We ran r2SCAN ΔSCF on r2SCAN+rVV10 geometries on a Cl atom (bonded to Hf; accepting an H bond from O; one of 4 alike) of intact adsorbed HfCl4 on α-cristobalite SiO2(101) with 2.4 OSiMe3 and 2.4 OH per nm² (coverage 0.61 per nm²) (remark: not checked against measurements; one of several forms of this termination) and found that its E<sub>B</sub>(Cl 2p3/2) − E<sub>B</sub>(Cl 2p3/2, Cl bonded to Hf in HfCl<sub>4</sub> gas) is -2.02 eV, its initial-state Cl 2p3/2 chemical shift referenced to Hf-bonded Cl in the free HfCl<sub>4</sub> molecule is -1.07 eV and its final-state relaxation contribution to the Cl 2p3/2 chemical shift from chlorine bonded to hafnium in the free HfCl<sub>4</sub> molecule is -0.95 eV.